Relaxed structures from a DFT study of Ni(CH2CHCH2)2 adsorbed on Si-terminated NiSi2(111) precovered with 5.2 I per nm²

They can include metastable forms and reference structures, such as a clean host or a free molecule. Learned potentials proposed many of the starting structures, and made any amorphous part.

A slab (C6H10I6Ni37Si72), relaxed in rev-vdW-DF2 with the first 54 atoms held:
131
Lattice="11.5344 0 0 -5.7672 9.9891 0 0 0 27.5" pbc="T T F"
Si 0 2.22 6
Si 3.845 2.22 6
Si 7.69 2.22 6
Si -1.922 5.55 6
Si 1.922 5.55 6
Si 5.767 5.55 6
Si -3.845 8.879 6
Si 0 8.879 6
Si 3.845 8.879 6
Ni 1.922 1.11 6.785
Ni 5.767 1.11 6.785
Ni 9.612 1.11 6.785
Ni 0 4.44 6.785
Ni 3.845 4.44 6.785
Ni 7.69 4.44 6.785
Ni -1.922 7.769 6.785
Ni 1.922 7.769 6.785
Ni 5.767 7.769 6.785
Si 0 0 7.57
Si 3.845 0 7.57
Si 7.69 0 7.57
Si -1.922 3.33 7.57
Si 1.922 3.33 7.57
Si 5.767 3.33 7.57
Si -3.845 6.659 7.57
Si 0 6.659 7.57
Si 3.845 6.659 7.57
Si 1.922 1.11 9.139
Si 5.767 1.11 9.139
Si 9.612 1.11 9.139
Si 0 4.44 9.139
Si 3.845 4.44 9.139
Si 7.69 4.44 9.139
Si -1.922 7.769 9.139
Si 1.922 7.769 9.139
Si 5.767 7.769 9.139
Ni 0 0 9.924
Ni 3.845 0 9.924
Ni 7.69 0 9.924
Ni -1.922 3.33 9.924
Ni 1.922 3.33 9.924
Ni 5.767 3.33 9.924
Ni -3.845 6.659 9.924
Ni 0 6.659 9.924
Ni 3.845 6.659 9.924
Si 0 2.22 10.709
Si 3.845 2.22 10.709
Si 7.69 2.22 10.709
Si -1.922 5.55 10.709
Si 1.922 5.55 10.709
Si 5.767 5.55 10.709
Si -3.845 8.879 10.709
Si 0 8.879 10.709
Si 3.845 8.879 10.709
Si -1.891 3.313 12.301
Si 1.951 3.316 12.292
Si 5.796 3.306 12.298
Si -3.824 6.636 12.303
Si 0.024 6.649 12.29
Si 3.88 6.644 12.29
Si -5.726 9.969 12.292
Si -1.9 9.977 12.299
Si 1.967 9.976 12.3
Ni 0.035 2.193 13.018
Ni -1.891 5.535 13.041
Ni 1.95 5.54 13.023
Ni 5.784 5.518 13.048
Ni -3.816 8.855 13.044
Ni 0.033 8.872 13.018
Ni 3.902 8.861 13.03
Ni 3.866 2.209 13.05
Ni 7.728 2.204 13.051
Si 5.796 1.098 13.817
Si 9.659 1.084 13.842
Si 0.037 4.412 13.809
Si 7.72 4.425 13.836
Si -1.881 7.757 13.815
Si 1.962 7.765 13.789
Si 1.949 1.086 13.853
Si 3.863 4.422 13.869
Si 5.808 7.734 13.872
Si 1.964 5.569 15.436
Si 0.067 2.179 15.468
Si 3.889 2.193 15.51
Si 7.751 2.194 15.522
Si -1.843 5.522 15.505
Si 5.803 5.487 15.494
Si -3.784 8.826 15.506
Si 0.075 8.862 15.479
Si 3.953 8.852 15.485
Ni 2.016 7.797 16.027
Ni 1.974 1.062 16.117
Ni 5.821 1.092 16.066
Ni 9.692 1.079 16.098
Ni 0.075 4.389 16.058
Ni 3.854 4.405 16.149
Ni 7.761 4.413 16.09
Ni -1.824 7.743 16.065
Ni 5.838 7.688 16.147
Si 0.117 6.616 16.924
Si 1.988 9.982 16.945
Si -1.839 3.294 16.959
Si 1.96 3.328 16.969
Si 5.809 3.308 16.968
Si -3.712 6.623 16.965
Si 3.837 6.599 16.983
Si -5.707 9.932 16.995
Si -1.85 9.951 16.952
H 5.844 5.925 18.442
Ni 3.308 5.184 18.694
C 0.434 6.506 18.809
H 2.301 7.619 18.824
C 5.782 3.233 18.878
H 5.351 2.252 19.13
H 6.848 3.198 19.18
H 0.008 5.56 19.181
C 1.867 6.69 19.191
C 5.238 5.66 19.305
H -0.154 7.334 19.251
I -3.198 6.55 19.429
I 7.699 0.147 19.454
I 1.998 3.032 19.507
I -1.74 3.196 19.461
I 5.774 9.592 19.485
I -1.775 9.889 19.455
C 5.092 4.327 19.623
H 5.124 6.465 20.029
C 2.472 6.167 20.329
H 4.733 4.062 20.624
H 3.284 6.721 20.804
H 1.931 5.478 20.98

A slab (C6H10I6Ni37Si72), relaxed in rev-vdW-DF2 with the first 54 atoms held:
131
Lattice="11.5344 0 0 -5.7672 9.9891 0 0 0 27.5" pbc="T T F"
Si 0 2.22 6
Si 3.845 2.22 6
Si 7.69 2.22 6
Si -1.922 5.55 6
Si 1.922 5.55 6
Si 5.767 5.55 6
Si -3.845 8.879 6
Si 0 8.879 6
Si 3.845 8.879 6
Ni 1.922 1.11 6.785
Ni 5.767 1.11 6.785
Ni 9.612 1.11 6.785
Ni 0 4.44 6.785
Ni 3.845 4.44 6.785
Ni 7.69 4.44 6.785
Ni -1.922 7.769 6.785
Ni 1.922 7.769 6.785
Ni 5.767 7.769 6.785
Si 0 0 7.57
Si 3.845 0 7.57
Si 7.69 0 7.57
Si -1.922 3.33 7.57
Si 1.922 3.33 7.57
Si 5.767 3.33 7.57
Si -3.845 6.659 7.57
Si 0 6.659 7.57
Si 3.845 6.659 7.57
Si 1.922 1.11 9.139
Si 5.767 1.11 9.139
Si 9.612 1.11 9.139
Si 0 4.44 9.139
Si 3.845 4.44 9.139
Si 7.69 4.44 9.139
Si -1.922 7.769 9.139
Si 1.922 7.769 9.139
Si 5.767 7.769 9.139
Ni 0 0 9.924
Ni 3.845 0 9.924
Ni 7.69 0 9.924
Ni -1.922 3.33 9.924
Ni 1.922 3.33 9.924
Ni 5.767 3.33 9.924
Ni -3.845 6.659 9.924
Ni 0 6.659 9.924
Ni 3.845 6.659 9.924
Si 0 2.22 10.709
Si 3.845 2.22 10.709
Si 7.69 2.22 10.709
Si -1.922 5.55 10.709
Si 1.922 5.55 10.709
Si 5.767 5.55 10.709
Si -3.845 8.879 10.709
Si 0 8.879 10.709
Si 3.845 8.879 10.709
Si -1.899 3.312 12.291
Si 1.95 3.32 12.301
Si 5.79 3.314 12.29
Si -3.816 6.638 12.301
Si 0.038 6.63 12.295
Si 3.873 6.649 12.302
Si -5.734 9.976 12.295
Si -1.888 9.958 12.301
Si 1.95 9.964 12.29
Ni 0.022 2.211 13.041
Ni 3.875 2.197 13.024
Ni 7.708 2.199 13.021
Ni -1.887 5.528 13.02
Ni 5.794 5.527 13.038
Ni 0.042 8.837 13.033
Ni 3.879 8.877 13.043
Ni 1.961 5.535 13.055
Ni -3.814 8.854 13.05
Si 1.948 1.095 13.799
Si 5.793 1.075 13.798
Si 9.636 1.106 13.847
Si 3.88 4.41 13.838
Si 7.725 4.418 13.818
Si -1.88 7.737 13.841
Si 5.792 7.743 13.823
Si 0.031 4.431 13.855
Si 1.97 7.751 13.879
Si 7.701 2.165 15.44
Si 0.058 2.211 15.491
Si 3.919 2.17 15.487
Si -1.866 5.502 15.471
Si 2.003 5.525 15.525
Si 5.827 5.483 15.512
Si -3.792 8.835 15.507
Si 0.072 8.793 15.491
Si 3.924 8.873 15.478
Ni 5.809 1.006 16.042
Ni 1.979 1.084 16.043
Ni 9.668 1.126 16.116
Ni 0.059 4.424 16.121
Ni 3.922 4.368 16.096
Ni 7.758 4.383 16.07
Ni -1.869 7.709 16.098
Ni 5.822 7.71 16.074
Ni 2.026 7.753 16.16
Si -1.898 9.935 16.932
Si -5.696 9.966 16.892
Si 7.799 0.01 16.971
Si 5.871 3.214 16.961
Si 1.984 3.288 16.954
Si 9.62 3.286 16.98
Si -3.787 6.597 16.96
Si 0.066 6.637 16.998
Si 3.931 6.586 16.985
H 6.084 0.313 18.588
Ni 8.68 1.298 18.628
C 5.736 9.945 18.788
C 5.993 3.077 18.869
H 3.815 8.868 18.888
H -5.159 9.108 19.125
H 0.406 0.891 19.175
H 4.948 2.908 19.202
H 6.273 4.088 19.207
C 6.809 0.679 19.313
C 4.343 9.74 19.274
I -2.202 9.962 19.431
C 6.874 2.053 19.532
I 1.95 3.271 19.457
I -1.759 3.522 19.527
I 4.025 6.288 19.482
I -3.814 6.607 19.468
I 0.185 6.873 19.495
H 1.266 9.945 20.096
C 9.621 0.34 20.411
H 7.266 2.379 20.501
H 2.998 9.913 20.942
H 10.239 1.041 20.973
